First-principles data

Task: estimate the DFT-PBEsol result for LiSb$_4$Y$_2$ (space group P$\bar{4}$m2).
Answer: electrical resistivity at 300 K 21.5 uOhm cm

Q: What does DFT-PBEsol give for NiPdSi$_4$ (space group R$\bar{3}$m)?
A: The electrical resistivity at 300 K is 20.0 uOhm cm.